1. HfO2 (space group P42/nmc), (100) surface, 5.3 Å film: DFT (PBEsol) IP 4.65 eV
2. Ta12SnGeSi2 (space group Fm-3): PET-OMAD-S (machine-learned potential) VRH shear modulus G 82.67 GPa, E_Hill 216.2 GPa, frequency of the highest optical mode at Γ in the computed cell 256.5 cm^-1, alloy formation enthalpy from the Pm3̄ parent compounds Ta₆GeSi and Ta₆SnSi -3.333 meV/atom, Poisson's ratio (Voigt–Reuss–Hill average) 0.308, aggregate compressional wave velocity V_P 4.471 km/s